DFT results

(101)-oriented Ti5AlSb2 surface (#140), 6.9 Å slab
functional: DFT-HSE06
calculated band gap: 0.00 eV

Pb2Sn2Se3Te (#38)
functional: DFT-HSE06
calculated band gap: 0.52 eV

(010)-oriented RuRh2Pt6 surface (#12), 7.7 Å slab
functional: DFT-HSE06
calculated band gap: 0.00 eV

Ir3Ni (#187)
functional: DFT-PBEsol
calculated band gap: 0.00 eV